Computed values

[r²SCANh] Ti8OsSi15O48 (P1): calculated VBM–CBM gap = 2.04 eV
[r2SCAN meta-GGA] NaAlO2 (Pbca): ρ = 2.84 g/cm^3, energy above the convex hull of competing phases = 16 meV per atom, cohesion energy = 5.39 eV atom⁻¹; vs measured: NaAlO2 (Pna21): density 2.69 g/cm³